Computed values

Formula  System  Theory  Remark  Mo 3d5/2 BE (vs. E_F, one-point calibration to experiment) [eV]  XPS chemical shift of Mo 3d5/2 from the substrate component [eV]  Initial-state contribution to the Mo 3d5/2 core-level shift relative to the substrate peak [eV]  ΔBE_final(Mo 3d5/2) vs. substrate peak [eV]
adsorbate-free Mo (110) facet  surface Mo atom (bonded to 10 Mo, and to C and S of the adsorbate; 0.2 Å above the adsorbate-free surface's top heavy atom) beside reacted thiophene (rearranged), areal coverage of 0.89 per square nanometer  r2SCAN ΔSCF on r2SCAN+rVV10 geometries  its lab check passed, but had no case like this; other products may be lower  227.79  -0.11  -0.01  -0.10